Calculated properties

crystal & symmetry & method & remark & mean atomic volume [Å3/atom] \\
\hline
Sr$_{3}$Ni$_{2}$O$_{5}$F$_{2}$ & I4/mmm & PBE+U & - & 13.5 \\
HfPt3Te8 & C2/m & r²SCAN+rVV10 & doubtful: it relaxed to a cell whose proportions differ from the given one's by over 8% & 28.0 \\